First-principles data

Task: estimate the HSE06 result for IrN2 [P21/c] (-2.25% biaxial strain in the (100) plane, other dimensions held) (remark: doubtful).
Answer: hole mass (harmonic mean over directions) 0.405 m_e

Q: What does r2SCAN+rVV10+SOC give for Nb6FeBi2 [P-62m] (-4.5% biaxial strain in the (11-20) plane, other dimensions held)?
A: The calculated band gap is 0.00 eV.

Q: What does PBEsol+SOC give for WCo₁₂ [Im3̄]?
A: The magnetic moment is 1.26 μB per atom.

Q: What does LDA give for YPdAl₅ [P4/mmm] (uniaxial [100] strain of +1%, laterally clamped)?
A: The density of states within about 0.2 eV of the Fermi level is 0.321 states/eV per atom.

Q: What does r²SCAN give for Zn₂OCl₂ [Fddd]?
A: The formation energy is -1.35 eV per atom.

Q: What does HSE06 give for Pd₈Sn₂Bi [C2/m] (-1.6% [100] uniaxial strain)?
A: The density of states within about 0.4 eV of the Fermi level is 0.337 states/eV per atom, the energy relative to the unstrained cell is 0.937 meV/atom and the uniaxial stress, positive in tension is -0.978 GPa.

Q: What does r²SCAN give for NiAl₂ [C2/m] (under biaxial strain of -1.5% in the (100) plane)?
A: The density of states within about 0.2 eV of the Fermi level is 0.397 states/eV per atom, the energy relative to the unstrained cell is 5.179 meV/atom and the mean in-plane stress, positive in tension is -3.985 GPa.

Task: estimate the HSE06 result for K₂MnCl₄Br₂ [I4/mmm] (+2.4% [001] uniaxial strain).
Answer: largest spin moment on one atom 3.127 μB

Q: What does r²SCAN give for D019 Fe3Ga [P63/mmc] (+2% uniaxial strain along [0001], other dimensions held)?
A: The magnetic moment is 1.81 μB per atom.

Task: estimate the SOGGA result for CsTlCu₂Br₄ [I222].
Answer: volume 32.7 Å³ per atom

Q: What does r²SCAN give for Ta3Ru3Pd2 [Pmmm]?
A: The lattice constant a is 3.869 Å, the lattice constant b is 3.952 Å, the lattice constant c is 8.044 Å, the density is 14.29 g/cm³, the mean distance to the nearest neighbour is 2.710 Å and the shortest distance from Ta to its first shell of neighbours is 2.649 Å.

Task: estimate the HSEsol result for SrHgIn₃ [I4mm] (with the lattice vectors of SrCuIn₃).
Answer: density of states within about 0.2 eV of the Fermi level 0.210 states/eV per atom

Task: estimate the LDA result for VPd7 [Fm-3m].
Answer: density of states within about 0.2 eV of the Fermi level 1.471 states/eV per atom, spin polarisation near the Fermi level 23.45 % and largest spin moment on one atom 0.824 μB

Q: What does r²SCAN give for Na₃NbO₈ [I4̄2m]?
A: The electron effective mass is 2.47 electron masses.

Task: estimate the PBEsol result for Ge₂N₂O [Cmc2₁] (uniaxial [010] strain of +2%, laterally clamped).
Answer: electron effective mass 0.31 electron masses

Task: estimate the DD-r2SCANH result for WS₃ [Pbcn] (1.5 GPa) (remark: doubtful: the step to a band edge, which was taken from another method's bands, may not hold here).
Answer: calculated band gap 1.18 eV

Task: estimate the PBEsol result for Pt₄CoNi [P4/nmm] (strained +1.5% in shear between [110] and [001]).
Answer: magnetic moment 0.68 μB per atom

Q: What does v2-sregTM give for CoNi2Ge [P4/mmm]?
A: The density of states within about 0.2 eV of the Fermi level is 0.457 states/eV per atom, the mean Fermi velocity is 2.021 10⁵ m/s, the spin polarisation near the Fermi level is -48.12 % and the largest spin moment on one atom is 0.776 μB.

Q: What does DSH give for ordered In₀.₂Al₀.₈As₀.₈Sb₀.₂ [I4̄m2] (8 GPa) (remark: doubtful)?
A: The extinction coefficient at 193 nm is 2.940.

Q: What does SG4 give for C₄I₂F₆Te [C2/c] (remark: doubtful: it includes the strain energy of another functional's geometry)?
A: The formation energy is -0.68 eV per atom.

Task: estimate the SevenNet-l3i5 (machine-learned potential) result for Cu₂SnS₃ [Immm].
Answer: lowest optical phonon at the zone centre (negative if imaginary) -77.95 cm⁻¹

Q: What does PBEsol give for Ti₈Re [I4/mmm]?
A: The density of states within about 0.2 eV of the Fermi level is 1.848 states/eV per atom.

Task: estimate the r²SCAN result for K₂N₂Cl [C2/m] (uniaxial [100] strain of +2.25%, laterally clamped).
Answer: density of states within about 0.2 eV of the Fermi level 0.546 states/eV per atom, energy relative to the unstrained cell 1.121 meV/atom and uniaxial stress, positive in tension 0.828 GPa

Task: estimate the WC result for Ruddlesden-Popper Ba2ZrO4 [I4/mmm] (+1% uniaxial strain along [001]).
Answer: median energy of the optical transitions 7.951 eV